Calculated properties

When the reaction O-H* + Ru(tmm)(CO)3 → O-Ru(CO)3(tmm·H)* (Ru(tmm)(CO)3 = tricarbonyl(trimethylenemethane)ruthenium) at a full inhibitor layer of acetic acid (bound by AcOH + OH* → C2H3O2* + H2O; 3.4 per nm²) on amorphous WO3 with 4.1 OH/nm² (model of the native oxide on W) (1.46 nm² supercell) is calculated with rev-vdW-DF2//r²SCAN+rVV10 (remark: not checked against measurements; one patch of a glass that a learned potential made), the ΔE_r for forming the adsorbed products from the non-interacting reactants is 0.59 eV. When the elementary step SiCl(CH3)2* + * → SiClCH3* + CH3* on W(110) is calculated with optB88-vdW//rev-vdW-DF2 (remark: not checked against measurements), the reaction energy for separately adsorbed reactants and products is 0.01 eV. When SiCl4 adsorbed on the (111) facet of NiSi2 with Si as the terminating layer is calculated with rev-vdW-DF2, the longest intra-adsorbate Cl-Si bond length is 2.04 Å. We ran ωB97X-D3(BJ) on gaseous GaF2I⁻ (doublet, anion of: difluoroiodogallium) and found that its q_Hirshfeld(Ga) is 0.19 e, its Hirshfeld charge on each F atom is -0.40 e, its q_Hirshfeld(I) is -0.39 e, its spin population (Hirshfeld) of the gallium atom is 0.70, its integrated spin density on each F atom (Hirshfeld partitioning) is 0.07 and its spin population (Hirshfeld) of the iodine atom is 0.17. We ran DD-PBE0 on HSE06 geometries on the N self-interstitial (N(i)) in β-Si3N4 (charge -2, spin 1/2, about C1 symmetry, nucleus: Si with 5 N at 1.75 to 1.89 Å, 1.83 Å from the atom with the most spin) (remark: this charge is never the stable one) and found that its Voronoi spin population of the atom is 0.005 electrons. When CeO2 (Fm-3m) (fluorite-type structure, in tension along [110], other stresses relaxed) is calculated with HSE06 on r²SCAN geometries (remark: the same calculation in r2SCAN missed its lab check; in r2SCAN an instability sets in before the peak), the ideal tensile strength estimated at the r2SCAN peak strain is 18.2 GPa. We ran LAK on r²SCAN geometries on an O atom (bonded to 1 In and 2 Ga; 3.56 Å from the defect) at an O vacancy (charge 0; the missing O was bonded to 1 In and 2 Ga; nearest metals In at 1.6 Å, Ga at 1.7 Å, Ga at 2.9 Å, In at 3.1 Å and Zn at 3.4 Å) in amorphous In-Ga-Zn oxide (In:Ga:Zn = 1:2:1) (remark: such values missed their lab check; a learned potential made the glass; includes a lasting rearrangement of the glass) and found that its electric quadrupole coupling constant C_Q of the O-17 nucleus is 4.75 MHz. When the gas-phase reaction InH3(OH2) → InH3 + H2O is calculated with a collision-limit estimate on PBE0-D3(BJ) (remark: not checked against measurements), the upper limit of log10 k∞ (k∞ in s⁻¹) at 200 °C is 10.8, the upper limit of log10 k∞ (k∞ in s⁻¹) at 300 °C is 11.5 and the upper limit of log10 k∞ (k∞ in s⁻¹) at 400 °C is 12.0. We ran HSE06 (relaxed in HSE06) on O vacancy in amorphous Ga–Zn–O with a cation ratio Ga:Zn of 5:1 (174-atom supercell, sample 8, E_F at the CBM, referenced to ½O2) (remark: a learned potential made the glass; not checked against measurements) and found that its ΔE_f of the most stable configuration among the sites, q = +2 is 3.38 eV and its ΔE_f of the most stable configuration among the sites, q = 0 is 2.97 eV. We ran r²SCAN ΔSCF on a random atom in amorphous In-Ga-Zn oxide (In:Ga:Zn = 10:1:1) (defect-free) (remark: not checked against measurements; a learned potential made the glass) and found that its dispersion (1 s.d.) of zinc 2p core-level shifts among 8 sites is 0.22 eV, its avg. ΔBE(Zn 2p) (5 sites bonded to 4 O, vs. mean Zn BE of the defect-free film) is 0.05 eV and its avg. ΔBE(Zn 2p) (3 sites bonded to 5 O, vs. mean Zn BE of the defect-free film) is -0.06 eV. When cerium-doped Pca2_1 ZrO2 (12.5% of cation sites) with the dopants filling neighbouring cation planes perpendicular to the polar c axis successively (σ = 0, Zr28Ce4O64 supercell) is calculated with DFT (LDA), the mean strain-clamped static permittivity, electronic plus ionic is 29.0, the ε_aa(0) at fixed strain, a being the long axis is 23.8, the static dielectric constant along b at fixed strain is 29.0 and the static dielectric constant parallel to the polarization axis c at constant strain is 34.3. When the reaction O-WCl4* + SiH4 → O-WHCl3* + SiH3Cl (ligand swap with a co-reactant; following O-H* + WCl5 → O-WCl4* + HCl; the grafted W is bonded to one O and one OH of the surface) on hydroxylated α-cristobalite SiO2(101) with 4.9 single silanols per nm² (1.63 nm² surface cell) is calculated with r²SCAN+rVV10 (remark: not checked against measurements), the activation energy with respect to the adsorbed reactant is 0.84 eV, the ΔE_TS with reactants at infinite separation as reference is 0.54 eV, the reverse barrier from the adsorbed products is 0.65 eV and the overall barrier height, largest energy difference between any state and a later, higher one, counting desorption is 0.84 eV. When the gas-phase dissociative electron attachment e⁻ + MoCp(allyl)(CO)2 → MoCp(allyl)(CO)⁻ + CO is calculated with ωB97M-V//ωB97X-D3(BJ) (remark: not checked against measurements), the minimum energy thermochemically required for the reaction at 0 K is 0.65 eV. When an isolated neutral Fe–Kr atom pair (lowest-energy state found, separate α and β spatial orbitals) is calculated with scalar-relativistic r²SCAN, the net unpaired electron count at an internuclear distance of 0.25 Å is 0.00, the net unpaired electron count at an internuclear distance of 0.3 Å is 0.00, the net unpaired electron count at an internuclear distance of 0.35 Å is 2, the net unpaired electron count at an internuclear distance of 0.4 Å is 4, the net unpaired electron count at an internuclear distance of 0.45 Å is 4 and the net unpaired electron count at an internuclear distance of 0.5 Å is 0.00. We ran DFT-PBEsol on Zn-Sn co-doped wurtzite AlN with 8.33% Zn and 8.33% Sn on the cation sites (fully relaxed Al40Zn4Sn4N48 supercell, one special quasi-random structure) and found that its open-circuit longitudinal sound velocity along the c axis is 9.49 km s⁻¹. When the first transition state in the aqueous cleavage of the Si-O bond of Si(OH)-O at a corner of the prism Si6O9, on the edge between its two triangles, whose other corners bear H (a cluster model of SiO2) by acid hydrolysis with H3O⁺ (3 further explicit waters, etchant at 1 mol/L, associative path; at this point: Si-O forms) is calculated with B3LYP-D4/C-PCM, the Si–O distance to the leaving group is 1.641 Å, the magnitude of the imaginary vibrational frequency is 104 cm⁻¹, the forming Si–O bond distance is 2.401 Å and the angle between the forming bond and the leaving-group bond is 81 degrees. We ran LAK on r²SCAN geometries on an O atom (bonded to 1 In and 3 Zn; to 1 In and 2 Zn without the defect; 2.57 Å from the defect) at interstitial H (charge -1; as H on metal; nearest metals In at 1.8 Å, Ga at 2.7 Å, Zn at 2.9 Å, Ga at 2.9 Å and In at 2.9 Å) in amorphous phase of InGaZnO4 (3 K/ps quench) (remark: such values missed their lab check; a learned potential made the glass; usually not the lowest form at this charge; includes a lasting rearrangement of the glass) and found that its electric quadrupole coupling constant C_Q of the O-17 nucleus is -1.72 MHz. We ran transition-state theory on r²SCAN+rVV10 (no better than guessing on published processes) on the initial uptake of tetrakis(dimethylamido)hafnium after the inhibitor acetylacetone (enol) (100 Pa; a layer with a one-molecule gap in each cell wherever it stays) on pristine W(110) compared with an amorphous Si3N4 surface carrying 4.3 NH2 and 4.3 NH groups per nm² (p_precursor = 10 Pa) (remark: this method missed its lab check on sticking probabilities; first steps on ideal surfaces, not a film's selectivity; one patch of a glass that a learned potential made; the slab has a lower form; this approach missed its lab check on selectivity; uptake on W(110) is rough) and found that its log10 uptake rate on W(110) minus log10 uptake rate on Si3N4 at 150 °C is -2.6, its log10 uptake rate on W(110) minus log10 uptake rate on Si3N4 at 250 °C is -2.5 and its log10 uptake rate on W(110) minus log10 uptake rate on Si3N4 at 350 °C is -2.2. When an In atom (bonded to 5 O; 3.86 Å from the defect) at an O vacancy holding two H (charge +2; as one H on metal and a hydroxyl; the missing O was bonded to 3 In and 1 Zn; nearest metals In at 2.0 Å, In at 2.5 Å, In at 2.6 Å, Zn at 2.6 Å and In at 3.6 Å) in a-In–Ga–Zn–O with cation ratio In:Ga:Zn = 5:1:3 is calculated with HSE06 on r²SCAN geometries (remark: such values missed their lab check, which had only other elements; a learned potential made the glass), the ¹¹⁵In C_Q is 275 MHz. We ran r²SCAN with a full core hole on an O atom (neighbours Ga at 1.82 Å (which has 4 O), In at 2.09 Å (5 O), In at 2.13 Å (5 O); 2.74 Å from the defect) at an O vacancy (charge +2; the missing O was bonded to 1 In and 2 Ga; nearest metals In at 2.2 Å, Ga at 3.0 Å, Ga at 3.0 Å, Zn at 3.1 Å and Ga at 3.4 Å) in a-In–Ga–Zn–O with cation ratio In:Ga:Zn = 1:1:2 (remark: such values missed their lab check; a learned potential made the glass) and found that its O K-edge XANES onset shift (same atom, with defect minus without) is -0.65 eV and its O K-edge absorption centroid shift relative to the same atom without the defect is -0.11 eV. We ran r²SCAN+rVV10 on rescaled rev-vdW-DF2 geometries on substitutional I on one Al site 5.4 Å below the Al-terminated Al3Ti(110) surface (remark: the same calculation in rev-vdW-DF2 missed its lab check on pure metals) and found that its incorporation energy of I in place of Al (I supplied by gaseous HI minus ½ H2, displaced atom going to crystalline Al) is 2.07 eV. When an O atom (bonded to 2 In and 2 Ga; 3.79 Å from the defect) at interstitial H (charge -1; as a hydroxyl; nearest metals Ga at 2.4 Å, Ga at 2.5 Å, Ga at 2.9 Å, In at 3.1 Å and Ga at 3.3 Å) in a-In–Ga–Zn–O with cation ratio In:Ga:Zn = 1:4:1 is calculated with DFT (r2SCAN) (remark: not checked against measurements; a learned potential made the glass; metals trap two of the electrons, and in HSE06 such forms are almost never as stable as charge +1; without the cell's charged background, about 0.2 eV higher per unit of positive charge; with the core hole its sign may differ), the O 1s binding energy shift in the initial-state approximation, relative to the O mean in the pristine film is -0.28 eV and the initial-state ΔBE(O 1s) vs. the same atom without the defect is -0.20 eV. When Al(CH3)3/Ru(10-11) is calculated with rev-vdW-DF2 (remark: some starts fell apart, so it may be short-lived), the d_min(Al–Ru), adsorbate Al to surface Ru is 2.57 Å, the d_min(C–Ru), adsorbate C to surface Ru is 2.23 Å and the longest intra-adsorbate Al-C bond length is 2.29 Å. We ran rev-vdW-DF2//r²SCAN+rVV10 on Mo(CO)6 adsorbed on a full inhibitor layer of pivalic acid (bound by tBuCOOH + OH* → C5H9O2* + H2O; 3.6 per nm²) on amorphous Al2O3 film surface with an areal OH density of 7.2/nm² (1.11 nm² supercell) (remark: not checked against measurements; one patch of a glass that a learned potential made; the slab has a lower form) and found that its non-dissociative adsorption energy (negative if bound) is -0.30 eV.